Calculated properties

crystal & space group & case & theory & remark & result \\
\hline
cubic Pb3SnCs4Br12 & Im-3m & - & PBEsol & - & hole effective mass mh* harmonically averaged over directions 0.106 m_e \\
orthorhombic Au2K2GeSe4 & Fddd & - & PBE & doubtful & hole effective mass mh* harmonically averaged over directions 0.903 m_e \\
cubic perovskite calcium zirconium oxide & - & - & PBEsol & doubtful & hole effective mass mh* harmonically averaged over directions 1.275 m_e \\
cubic SrSnO3 & Pm-3m & on the lattice of BaSnO3 & GLLB-SC & doubtful & hole effective mass mh* harmonically averaged over directions 1.343 m_e \\
tetragonal PbZrBa2O6 & P4/mmm & uniaxial [001] strain of +1.5% & PBEsol & doubtful & hole effective mass mh* harmonically averaged over directions 0.854 m_e \\
rhombohedral NbTaLi2O6 & R3 & under biaxial strain of -0.5% in the (0001) plane & PBEsol & - & hole effective mass mh* harmonically averaged over directions 1.742 m_e; elastic strain energy 0.732 meV/atom; mean in-plane stress σ∥ (positive = tensile) -1.669 GPa \\
SrCaTi2O6 & I-42m & - & r²SCAN+D3(BJ) & doubtful & hole effective mass mh* harmonically averaged over directions 1.833 m_e \\
Zn8S5Se3 & P3m1 & +2% biaxial strain in the (0001) plane, other dimensions held & r2SCAN & - & hole effective mass mh* harmonically averaged over directions 0.461 m_e; elastic strain energy 8.184 meV/atom; mean in-plane stress σ∥ (positive = tensile) 3.179 GPa \\
lead(II) selenide & - & 2D sheet, -0.5% in-plane uniaxial strain perpendicular to the shortest lattice vector & r2SCAN & doubtful & hole effective mass mh* harmonically averaged over directions 0.144 m_e \\
monoclinic Zn2CdSeTe2 & Cm & +2.4% (010) biaxial strain, out-of-plane dimension fixed & vdW-DF2 & doubtful & hole effective mass mh* harmonically averaged over directions 0.102 m_e \\
HgP2 & P21/c & on the lattice of ZnP2 & PBE+D3 & - & hole effective mass mh* harmonically averaged over directions 0.359 m_e \\
In2O3 & Pbca & +1.5% shear strain between [100] and [001] & PBEsol & doubtful & hole effective mass mh* harmonically averaged over directions 2.353 m_e \\
orthorhombic aluminium tantalate & Cmc21 & at 5 GPa & r2SCAN & doubtful & hole effective mass mh* harmonically averaged over directions 1.191 m_e \\
monoclinic Zn5S3Se2 & Cm & - & LDA & - & hole effective mass mh* harmonically averaged over directions 0.318 m_e \\
PbFCl-type zirconium oxide sulfide & - & -3.6% (110) biaxial strain, out-of-plane dimension fixed & LDA & - & hole effective mass mh* harmonically averaged over directions 0.460 m_e \\
cubic perovskite caesium cadmium fluoride & Pm-3m & under biaxial strain of -0.8% in the (001) plane & PBEsol & doubtful & hole effective mass mh* harmonically averaged over directions 0.975 m_e \\